Calculated properties

bare Co(0001), surface Co atom (bonded to H and 9 Co, and to Si of the adsorbate; 0.1 Å above the adsorbate-free surface's top heavy atom) beside the adsorbed product of the step SiH2Cl* → SiH2* + Cl* (earlier: SiH2Cl2 dissociates at its bond to Cl), coverage 1.19 per nm²
functional: RPBE ΔSCF on r2SCAN+rVV10 geometries
remark: its lab check passed, but had no case like this; its calibration, in a metal, may not carry over; the product may have lower forms; about the mean of a spin-split line
Co 2p3/2 binding energy (referenced to the Fermi level, calibrated to one measured line): 778.29 eV

m-HfO<sub>2</sub>, scandium–tin complex (Sc<sub>Hf</sub>–Sn<sub>Hf</sub>), charge 0, spin 1/2, about C1 symmetry, nucleus: O with 2 Hf at 2.14 to 2.23 Å and 1 Sc at 2.19 Å, with the most spin
functional: r2SCAN on HSE06 geometries
remark: in a test radical the isotropic part was over 25% off the all-electron value
Fermi contact hyperfine coupling a<sub>iso</sub> of ¹⁷O: -80.4 MHz
¹⁷O dipolar hyperfine coupling T (A∥ = a<sub>iso</sub> + 2T): -103 MHz

atomic hydrogen adsorbed on the Rh(211) surface with 2.2 preadsorbed acetylacetonate ligands per nm², 1.78 nm² cell, acac: acetylacetonate
functional: rev-vdW-DF2
adsorbate net charge from Bader charge analysis: -0.14 e
work-function difference between the surface with and without the adsorbate: 0.00 eV
harmonic ν<sub>max</sub> of the adsorbate: 1154 cm^-1

amorphous In-Ga oxide (In:Ga = 1:5), H atom (of a hydroxyl; nearest O at 0.974 and 2.08 Å; its O has Ga at 1.94 Å (which has 5 O), Ga at 2.02 Å (5 O)) at interstitial H (charge +1; as a hydroxyl; nearest metals Ga at 2.4 Å, Ga at 2.5 Å, Ga at 2.9 Å, In at 3.0 Å and Ga at 3.1 Å)
functional: r²SCAN
remark: such values missed their lab check, which had only other elements; a learned potential made the glass; includes a lasting rearrangement of the glass
²H QCC (C_Q): 0.273 MHz
EFG asymmetry parameter η: 0.06

wurtzite GaN (space group P63mc), Ca on Ga's site next to Sn on Ga's site, charge +1, spin 1/2, about C1 symmetry, nucleus: Ca with 5 N at 2.19 to 2.96 Å, part of the defect, 2.24 Å from the atom with the most spin
functional: r2SCAN on HSE06 geometries
remark: the isotropic part lacks core polarization
isotropic ⁴³Ca hyperfine coupling a: -4.47 MHz
anisotropic ⁴³Ca hyperfine constant b (A∥ = a + 2b): -6.84 MHz

monoclinic ZrO<sub>2</sub> (space group P2<sub>1</sub>/c, no. 14), aluminum–chlorine complex (Al<sub>Zr</sub>–Cl<sub>O</sub>), charge -1, spin 1/2, on the O site with 3 Zr at a mean 2.09 Å, about C1 symmetry, nucleus: Zr with 7 O at 2.05 to 2.30 Å, 3.29 Å from the atom with the most spin
functional: HSE06
remark: hardly checked against measurements for such a metal; the orbital term is left out, and may be large; the isotropic part lacks core polarization
⁹¹Zr anisotropic hyperfine coupling constant b (A∥ = a + 2b): -1.19 MHz

interfacial Fe in the Mo(110)/Si<sub>3</sub>N<sub>4</sub>(0001) coincidence interface (beta polymorph of Si<sub>3</sub>N<sub>4</sub>), solute coverage 1 atom per 1.05 nm², 15:2 coincidence cell, 19.5° rotation, Si<sub>3</sub>N<sub>4</sub> strained 3.6% and 1.5%
functional: r²SCAN
remark: not checked against measurements; an idealized interface, with no sites tried inside the Si3N4
minimum segregation energy over all sites, relative to a substitutional site in bulk Mo (negative if bound): -0.83 eV

AlN(0001) with a 3:4 ratio of adsorbed F to top-layer Al, C atom (bonded to 3 H and N; C-N 1.50 Å) of intact adsorbed HNMe2, 1.00 nm⁻² coverage
functional: r2SCAN on r2SCAN+rVV10 geometries
remark: the slab has an unscreened polarization field; a bond of the surface opens
atoms-in-molecules (AIM) charge on C in the ground state: 0.23 e
Bader charge on C in the core-hole state, including the charge of the hole: -0.81 e
Bader electron gain ΔN of the adsorbate in response to core ionization (overestimates the transferred charge): 0.12